Q: What does PBEsol+D3(BJ) give for a two-dimensional crystal of SiP (at the lattice parameters of GeP)?
A: The ionization potential (IP) is 5.68 eV.

Q: What does revPBE give for a sheet of BSb (+2.4% biaxial strain in its plane)?
A: The ionization potential (IP) is 4.40 eV.